First-principles data

With LDA, we obtain for ordered In0.5Ga0.5P (P3m1) a volume of 22.5 Å³/atom.